β-Si3N4(0001) with 6.0 NH2 and 6.0 NH per nm², band of the C-H stretch of CH3 bonded to N (the 3rd highest in wavenumber of 3 such; 3 modes per cell) at the reacting site after the step N-H* + SiMe2(NMe2)2 → N-SiMe(NMe2)2* + CH4, 1.5 nm² cell by DFT (PBEsol) (remark: such values missed their lab check in r2SCAN+rVV10; the product may have lower forms) => intensity-weighted average harmonic wavenumber 2839 cm^-1
otherwise H-saturated Si(111) surface, band of the symmetric Ge-H stretch of GeH3 bonded to Si (one mode per cell) at the reacting site after the step GeH4(g) → GeH3* + H* (at two neighbouring top atoms (bare Si and bare Si)), supercell cross-section 1.2 nm² by DFT (PBEsol) (remark: the product may have lower forms) => harmonic frequency 2064 cm^-1
wurtzite GaN in P63mc, As on N's site next to interstitial H, charge +1, Cs symmetry, local vibrational mode: the highest of 4, mainly a stretch of N-H by HSE06 at r2SCAN's lattice => ω_harm (72-site cell, 1 k-point) 3166 cm^-1
low-cristobalite SiO₂(101) (NH₂ coverage: 4.9 nm⁻²), band of the bend of NH bonded to two Si (one mode per cell) at the reacting site after the step N-H* + SiMe3(NMe2) → N-SiMe3* + HNMe2, supercell cross-section 1.6 nm² by r2SCAN+rVV10 (remark: such values missed their lab check in r2SCAN+rVV10; one of several forms of this termination; the product may have lower forms) => harmonic frequency 1219 cm^-1
m-hafnium oxide, Si(Hf)–v(O) complex, charge +2, at a 3-fold site of O and a 4-fold site of O, C1 symmetry, local vibrational mode: the 2nd highest of 2 by RPBE at r2SCAN's lattice (remark: its lab check passed, but had no case like this; may lie within the host's longitudinal optical band) => harmonic vibrational frequency 819 cm^-1
2H-molybdenum disulfide, N(S)–Hᵢ complex, 2H polytype, at the measured lattice, charge 0, C3v symmetry, local vibrational mode: the highest of 5, mainly a stretch of N-H by DFT (PBEsol) => harmonic vibrational frequency 3348 cm^-1
Ge(100)-(2×1) with coadsorbed OH and H (one pair per dimer, all OH along one edge of the dimer row), band of the symmetric C-H stretch of CH3 bonded to Si (3 modes per cell) at the reacting site after the step O-H* + SiMe3(NMe2) → O-SiMe3* + HNMe2, supercell cross-section 1.3 nm² by DFT (PBEsol) (remark: the product may have lower forms) => intensity-weighted average harmonic wavenumber 2942 cm^-1
cassiterite (tin dioxide), Oᵢ defect, charge 0, C2 symmetry, local vibrational mode: the only one, mainly a stretch of O-O by r2SCAN meta-GGA (remark: its lab check passed, but had no case like this) => harmonic vibrational frequency 920 cm^-1, harmonic vibrational frequency with ¹⁸O substituted for ¹⁶O at the defect O atom 894 cm^-1, harmonic wavenumber ν̃ with oxygen-18 substituted for one oxygen-16 atom at a distance of 1.49 Å from the defect's oxygen 894 cm^-1
α-alumina in R-3c, rhombohedral, v(O)–Hᵢ complex, charge -1, C1 symmetry, local vibrational mode: the 2nd highest of 3, a bend or wag of H across its bonds to Al and Al by PBEsol at r2SCAN's lattice => harmonic vibrational frequency 1207 cm^-1
clean Ru(0001) surface, band of the rock of CH3 bonded to C (2 modes per cell) at the reacting site before the step Et* + H* → C2H6 (earlier: C2H6 dissociates at a bond to H), supercell cross-section 1.0 nm² by DFT (PBEsol) (remark: such values missed their lab check in r2SCAN+rVV10) => intensity-weighted average harmonic wavenumber 966 cm^-1
hydroxylated hexagonal La₂O₃(0001) at a coverage of 10.0 OH per nm², band of the bend of OH bonded to three La (mixed with the bend of OH bonded to two La; the 5th highest in wavenumber of 6 such; 6 modes per cell), supercell cross-section 1.2 nm² by rev-vdW-DF2 (remark: such values missed their lab check in r2SCAN+rVV10; one of several forms of this termination) => intensity-weighted average harmonic wavenumber 511 cm^-1
hydroxylated bixbyite-type In₂O₃(111) (3.4 bridging OH nm⁻²), band of the In-O stretch of OH bonded to Hf and In (mixed with the skeletal bend at Hf bonded to three Cl and two O; skeletal bend at OH bonded to three In; one mode per cell) at the reacting site after the step O-H* + HfCl4 → O-HfCl3* + HCl, supercell cross-section 1.8 nm² by rev-vdW-DF2 (remark: such values missed their lab check in r2SCAN+rVV10; noisy force constants; the product may have lower forms; less sure, as it couples to atoms that were held) => harmonic frequency 376 cm^-1
gaseous RhOF⁺, doublet, cation of: fluorooxorhodium by ωB97X-D3(BJ) => harmonic normal-mode frequency no. 1 of 3 counted from the lowest 189 cm^-1, harmonic normal-mode frequency no. 2 of 3 counted from the lowest 755 cm^-1, harmonic normal-mode frequency no. 3 of 3 counted from the lowest 1087 cm^-1
2H-tungsten disulfide in P6₃/mmc, hexagonal, C(S) defect, 2H polytype, at the measured lattice, charge 0, C3v symmetry, local vibrational mode: the highest of 2, 2-fold degenerate by HSE06 hybrid DFT => harmonic vibrational frequency 670 cm^-1
gaseous LaOBr⁻, doublet, anion of: bromooxolanthanum by ωB97X-D3(BJ) => harmonic normal-mode frequency no. 1 of 3 counted from the lowest 115 cm^-1, harmonic normal-mode frequency no. 2 of 3 counted from the lowest 196 cm^-1, harmonic normal-mode frequency no. 3 of 3 counted from the lowest 760 cm^-1
gaseous NiOCl⁻, triplet, anion of: chlorooxonickel by ωB97X-D3(BJ) => harmonic normal-mode frequency no. 1 of 4 counted from the lowest 136 cm^-1, harmonic normal-mode frequency no. 2 of 4 counted from the lowest 137 cm^-1, harmonic normal-mode frequency no. 3 of 4 counted from the lowest 336 cm^-1, harmonic normal-mode frequency no. 4 of 4 counted from the lowest 892 cm^-1
gaseous Sn(SH), name: (sulfanyl)tin by ωB97X-D3(BJ) => harmonic normal-mode frequency no. 1 of 3 counted from the lowest 364 cm^-1, harmonic normal-mode frequency no. 2 of 3 counted from the lowest 613 cm^-1, harmonic normal-mode frequency no. 3 of 3 counted from the lowest 2737 cm^-1
baddeleyite (zirconia), Si(Zr) defect, charge 0, C1 symmetry, local vibrational mode: the highest of 3, mainly a stretch of O-Si by RPBE at r2SCAN's lattice (remark: its lab check passed, but had no case like this; the structure may be metastable in r2SCAN) => harmonic vibrational frequency 859 cm^-1
amorphous InGaZnO4 with 6.9 OH per nm², band of the bend of OH bonded to In and Zn (the higher in wavenumber of 2 such; one mode per cell), 1.2 nm² cell by DFT (PBEsol) (remark: such values missed their lab check in r2SCAN+rVV10; one small patch, and a learned potential made the glass) => harmonic frequency 898 cm^-1
4H-silicon carbide in P6₃mc, hexagonal, Cl(C)–Hᵢ complex, 4H polytype, charge +2, Cs symmetry, local vibrational mode: the highest of 3, mainly a stretch of Si-H by HSE06 at r2SCAN's lattice (remark: the structure may be metastable in r2SCAN) => harmonic vibrational frequency 2320 cm^-1
beta-gallium oxide in C2/m, monoclinic, Ge(Ga)–Hᵢ complex, charge 0, at a 4-fold site of Ga, C1 symmetry, local vibrational mode: the 3rd highest of 3, a bend or wag of H across its bonds to Ge and Ga by HSE06 at r2SCAN's lattice => harmonic vibrational frequency 1111 cm^-1
gaseous CdF2⁻, doublet, anion of: cadmium difluoride by ωB97X-D3(BJ) => harmonic normal-mode frequency no. 1 of 3 counted from the lowest 106 cm^-1, harmonic normal-mode frequency no. 2 of 3 counted from the lowest 395 cm^-1, harmonic normal-mode frequency no. 3 of 3 counted from the lowest 398 cm^-1
(NH₂ + H)/AlN(10-10) at full coverage (one NH₂ atop each surface Al, one H atop each surface N), gain peak (mostly the symmetric N-H stretch of weakly hydrogen-bonded NH2 bonded to Al) in the infrared difference spectrum (after less before, reacting groups only, field normal to the surface, 20 cm-1 line width) of the step N-H* + Hf(NMe2)4 → N-Hf(NMe2)3* + HNMe2, supercell cross-section 0.9 nm² by r2SCAN+rVV10 (remark: noisy force constants; the product may have lower forms) => harmonic frequency 3479 cm^-1
Si2N2O in Cmc21, N on O's site next to a vacancy of O, charge -1, Cs symmetry, local vibrational mode: the highest of 2, an asymmetric Si-N-Si stretch by RPBE at r2SCAN's lattice (remark: its lab check passed, but had no case like this; the structure may be metastable in r2SCAN) => harmonic vibrational frequency 1245 cm^-1